Calculated properties

PBEsol gives orthorhombic Ba₂SrCl₆ [No. 71] an average volume per atom of 30.1 Å3/atom.

r2SCAN+D3(BJ) predicts that Mn substituting for Te in hexagonal GaTe [P63/mmc] (1 in 16) has a length of lattice vector a of 4.050 Å, a lattice parameter c of 16.46 Å, an average of the 3 shortest interatomic distances from the doping site of 2.610 Å and a ΔV/V (per-atom volumes) of -4.094 %.

HSE12 gives a neutral vacant S site (site 3 of 3) in trigonal ordered HfS₁.₅Se₀.₅ [No. 156] (24 atoms per supercell) a theoretical gap between the highest occupied and lowest unoccupied levels of 0.000 eV.

r²SCAN predicts that a neutral S-on-Te antisite defect (site 1 of 2) in tetragonal ordered CdS₀.₂₅Te₀.₇₅ [No. 115] (32 atoms per supercell) has a mean radial displacement of the defect's first coordination shell (positive outward) of -0.218 Å and a displacement d_max of the most displaced host atom of 0.239 Å.

Stillinger-Weber (force field) gives monoclinic Zn₃STe₂ [No. 9] an elastic-constant Debye temperature T_D of 279.9 K.

PBEsol gives a neutral vacant Sr site in tetragonal Sr₂CaAu₂ [No. 127] (40 atoms per supercell) a mean density of states in a window of roughly ±0.4 eV centred on E_F of 0.581 states/eV per atom.

HSE06 predicts that a (010)-oriented orthorhombic NbWMo₂ surface [No. 71] (film thickness 9.0 Å) has a mean density of states in a window of roughly ±0.2 eV centred on E_F of 0.562 states/eV per atom.

PBEsol predicts that rhombohedral Mn₂Fe₂Co [No. 160] has an enthalpy of formation of 0.04 eV per atom.

r2SCAN+rVV10 gives Pb on the Ni site in CaF2-type nickel disilicide (substituted fraction x = 1/16) a mean density of states in a window of roughly ±0.4 eV centred on E_F of 0.329 states/eV per atom.

r²SCAN gives a neutral Bi-on-Ca antisite (site 2 of 2) in Ca8BiSb5 [I-4] (28-atom cell) a mean radial displacement of the defect's first coordination shell (positive outward) of -0.019 Å and a displacement d_max of the most displaced host atom of 0.122 Å.

r2SCAN+D3(BJ) gives a nanosheet of monoclinic Hf₂TiSe₂Te₄ [No. 12] (1-layer-thick film) an average nearest-neighbor distance of 2.709 Å, a vertical height h between the lowest and highest atoms of 3.632 Å, a length of lattice vector a of 3.828 Å and a lattice parameter b of 19.95 Å.

r²SCAN gives a (001)-oriented monoclinic NbPt₂Pd₆ surface [No. 12] (film thickness 17.7 Å) a work function φ of 4.94 eV.

r²SCAN gives a (001)-oriented surface of baryte (barium sulfate) (film thickness 10.7 Å) an E_surf of 0.41 J/m².

HSE06 gives the (10-11) surface of BaV2F6 [P-31m] (14.3 Å film) (remark: not the ground state) a maximum atom-resolved spin moment of 2.455 μB.

r²SCAN gives Bi substituting for Sn in Na3Sn2F6Cl [R-3c] (1 in 4) (remark: doubtful: the k-mesh, or the interpolation on it, may be too coarse) a net spin magnetic moment per cell of 0.500 μB and a maximum atom-resolved spin moment of 0.057 μB.

HSE06 gives a (101)-oriented surface of tetragonal CuSO₄ (copper sulfate) [No. 112] (film thickness 3.9 Å) a CBM depth below vacuum of 5.71 eV.